Computed values

We ran DFT-r2SCAN on InAl3Bi4 (Cm) and found that its average Bi-site bond length (4 nearest neighbors) is 2.800 angstrom.
When InGa3P2Bi2 (Pm) is calculated with DFT-r2SCAN, the average Bi-site bond length (4 nearest neighbors) is 2.761 angstrom.